With DFT-PBEsol, we obtain for La3Au2Si4 (space group C2/m) a K_0 of 98 GPa.